Computed values

When the point defect Zr_Co^{0} in Zr3Co2In3 (P31m) (24-atom supercell) is calculated with r2SCAN+rVV10, the electronic density of states near the Fermi level (within about 0.4 eV) is 0.655 states/eV per atom.

When the point defect V_Pt^{0} (site 5 of 5) in MgHfPt14 (P4/mmm) (32-atom supercell) is calculated with GGA-PBEsol, the electronic density of states near the Fermi level (within about 0.4 eV) is 1.049 states/eV per atom.